Compound	Space group	Case	Functional	Remark	Isotropic ¹¹⁹Sn hyperfine coupling a [MHz]	Axial ¹¹⁹Sn hyperfine coupling b (A∥ = a + 2b) [MHz]
rutile SnO2	P42/mnm	Ga on Sn's site next to a vacancy of O, charge +2, spin 1/2, about Cs symmetry, nucleus: Sn with 6 O at 2.05 to 2.11 Å, 4.7 Å from the atom with the most spin, mean of 2 alike	HSE06 hybrid DFT	the isotropic part lacks core polarization	19.7	-1.43